Simulation summary

transition-state theory on rev-vdW-DF2//r2SCAN+rVV10 run on amorphous SiO2 with 4.1 OH per nm², reaction O-H* + RuO4 → O-RuO3(OH)* at a full inhibitor layer of benzotriazole (bound by benzotriazole + OH* → C6H4N3* + H2O; 2.1 per nm²), less one molecule per cell,, 1.45 nm² cell, gas at 10 Pa (remark: not checked against measurements; one patch of a glass that a learned potential made; the reference layer relaxed to a lower form; the slab has a lower form; with estimated vibrations) finished: log10 of the first-order rate constant for reaction of the adsorbed species, in s⁻¹, at 250 °C = 0.6
transition-state theory on HSE06-D3(BJ)//r2SCAN+rVV10 run on amorphous Al2O3 with 7.2 OH per nm², reaction imidazole → N2C3H3* + H* (by N-H scission), 1.11 nm² cell, gas at 10 Pa (remark: r2SCAN+rVV10 missed its lab check on sticking probabilities; one patch of a glass that a learned potential made; the slab has a lower form; with estimated vibrations) finished: log10 of the first-order rate constant for reaction of the adsorbed species, in s⁻¹, at 250 °C = -4.3